Computed values

We ran HSE06 on B_Si in alpha-quartz SiO2 (minimum-energy configuration at every charge state) (remark: the supercell may bias an open shell's anisotropy; not checked against measurements) and found that its change in formation energy at a hydrostatic volume change of -1.5% (charge 0) is -18 meV, its change in formation energy at a hydrostatic volume change of +1.5% (charge 0) is 18 meV, its change in formation energy at -2% biaxial strain in the (001) plane (charge 0) is -50 meV, its change in formation energy at +2% biaxial strain in the (001) plane (charge 0) is 44 meV, its change in formation energy at -1% strain under uniaxial stress along [100] in the most favourable orientation (charge 0) is -40 meV and its change in formation energy at +1% strain under uniaxial stress along [100] in the most favourable orientation (charge 0) is -11 meV. We ran transition-state theory on HSE06-D3(BJ)//r²SCAN+rVV10 on the reaction SiH3Cl → SiH3* + Cl* on clean Si0.5Ge0.5(100)-p(2×2) with buckled dimers (1.22 nm² supercell, gas pressure 10 Pa) (remark: r2SCAN+rVV10 missed its lab check on sticking probabilities; a lower path may exist; no saddle was found; one random arrangement of the alloy) and found that its log10 of the forward rate per site in s⁻¹, ignoring the reverse reaction (250 °C) is 4.5. We ran RPBE-D3//r²SCAN+rVV10 on atomic Cl adsorbed on hydroxylated α-Al2O3(1-102), with 4.1 terminal OH and 4.1 bridging OH per nm² (0.82/nm² coverage) (remark: not checked against measurements) and found that its adsorption energy (negative if bound) is -1.31 eV and its adsorption energy (against half a free Cl2 molecule) is -0.02 eV. We ran B2GP-PLYP-D3(BJ)//ωB97X-D3(BJ) on the gas-phase dissociative electron attachment e⁻ + InMe3(NHMe2) → InMe2(NHMe2) + CH3⁻ (remark: not checked against measurements) and found that its thermochemical threshold energy at 0 K is 2.84 eV. We ran r²SCAN ΔSCF on r²SCAN+rVV10 geometries on a Cl atom (bonded to 3 Ru of the surface) of adsorbed atomic Cl on Ru(0001), with a quarter layer of O in hcp hollows (2×2) (coverage 0.99 per nm²) and found that its core-level Cl 2p3/2 binding energy (from the Fermi level, calibrated to one measured line) is 198.69 eV. When ZnO (P63mc) with Al on 2.78% of the Zn sites (1.2×10²¹ cm⁻³) (periodic array of neutral dopants, at the undoped r2SCAN lattice, no spin-orbit coupling) is calculated with TASK on r²SCAN geometries (remark: the same calculation in HSE06 missed its lab check), the computed change in the band gap (undoped host with as many electrons in jellium) is -0.068 eV, the rise of the absorption edge (undoped host with as many electrons in jellium) is 1.225 eV, the optical effective mass (undoped host with as many electrons in jellium) is 0.458 m_e and the unscreened plasma energy (undoped host with as many electrons in jellium) is 1.88 eV. When a vacuum-separated HfO2 (-101) slab containing 8 cation layers and constructed from the monoclinic structure (space group P21/c) (lattice relaxed parallel to the surface, original as-cut areas, both faces bare) is calculated with r²SCAN+rVV10 (remark: not checked against measurements), the effective coordination number in cation layer 1 (counted from the surface, mean of both faces) is 5.1, the effective coordination number in cation layer 2 (counted from the surface, mean of both faces) is 6.9, the effective coordination number in cation layer 3 (counted from the surface, mean of both faces) is 6.7 and the effective coordination number in cation layer 4 (counted from the surface, mean of both faces) is 6.8. We ran CCSD(T)//PBE0-D3(BJ) on the gas-phase reaction InCl3(OMe2) → InCl3 + Me2O and found that its bond dissociation enthalpy at 298 K is 102.0 kJ/mol.